Computed values

P-for-Si substitution at the fluorite NiSi₂ Σ3 (111)[11̄0] STGB, on the Si site under the strongest compression, 1 solute/0.88 nm²
functional: r2SCAN
remark: not checked against measurements
segregation energy from substitutional solution in the NiSi₂ bulk (negative when the solute is bound): -0.10 eV